Calculated properties

r2SCAN meta-GGA gives Sn-119 Mossbauer data on Sr₃Pt₂Sn₇ (space group Cmmm) a ⟨δ⟩ relative to CaSnO₃ or SnO₂ of 2.20 mm/s. r2SCAN+rVV10 predicts that Sn-119 Mossbauer data on AgSn₃Cl₇ (space group P2₁) has a ⟨δ⟩ relative to CaSnO₃ or SnO₂ of 3.73 mm/s. r2SCAN meta-GGA gives Sn-119 Mossbauer data on SrMg₂Sn₂ (space group P4/nmm) a ⟨δ⟩ relative to CaSnO₃ or SnO₂ of 1.93 mm/s. r2SCAN+rVV10 predicts that Sn-119 Mossbauer data on Sn₃AsSe₂ (space group C2/c) has a ⟨δ⟩ relative to CaSnO₃ or SnO₂ of 3.23 mm/s. r2SCAN meta-GGA gives Sn-119 Mossbauer data on LiYbPd₂Sn₄ (space group Amm2) a ⟨δ⟩ relative to CaSnO₃ or SnO₂ of 2.04 mm/s. r2SCAN+rVV10 gives Sn-119 Mossbauer data on Ca₂MgSn₃Te₆ (space group C2/m) a ⟨δ⟩ relative to CaSnO₃ or SnO₂ of 3.77 mm/s. r2SCAN meta-GGA gives the 119Sn Mössbauer spectrum of Sr2CaSn9 (space group P4/mmm) a ⟨δ⟩ relative to CaSnO₃ or SnO₂ of 2.60 mm/s. r2SCAN meta-GGA gives Sn-119 Mossbauer data on YSc₃Pd₈Sn₄ (space group R3̄m) a ⟨δ⟩ relative to CaSnO₃ or SnO₂ of 1.46 mm/s. r2SCAN meta-GGA gives Sn-119 Mossbauer data on MgCoSn₂V₃(PO₄)₆ (space group P1) a ⟨δ⟩ relative to CaSnO₃ or SnO₂ of 3.80 mm/s. r2SCAN meta-GGA predicts that Sn-119 Mossbauer data on Ta₄Nb₂Sn₃C₃ (space group C2/c) has a ⟨δ⟩ relative to CaSnO₃ or SnO₂ of 1.91 mm/s. r2SCAN meta-GGA predicts that the 119Sn Mössbauer spectrum of Ba2Au3GaSn4 (space group P-4m2) has a ⟨δ⟩ relative to CaSnO₃ or SnO₂ of 2.10 mm/s. r2SCAN+rVV10 gives the 119Sn Mössbauer spectrum of Ba14Sn3As12 (space group R3) a ⟨δ⟩ relative to CaSnO₃ or SnO₂ of 2.07 mm/s. r2SCAN meta-GGA predicts that Sn-119 Mossbauer data on BaLaPd₂Sn₄ (space group Amm2) has a ⟨δ⟩ relative to CaSnO₃ or SnO₂ of 1.93 mm/s. r2SCAN meta-GGA gives Sn-119 Mossbauer data on CaAgSn₂S₄ (space group P2/m) a ⟨δ⟩ relative to CaSnO₃ or SnO₂ of 3.51 mm/s. r2SCAN meta-GGA gives the 119Sn Mössbauer spectrum of YMg5Sn6 (space group C2/m) a ⟨δ⟩ relative to CaSnO₃ or SnO₂ of 2.35 mm/s. r2SCAN+rVV10 gives Sn-119 Mossbauer data on Sn₄SbAsSe₂ (space group P2/m) a ⟨δ⟩ relative to CaSnO₃ or SnO₂ of 2.99 mm/s.